[r2SCAN] LaWO4 [Cmmm] (remark: without LO-TO splitting): highest optical phonon frequency at Γ = 802 1/cm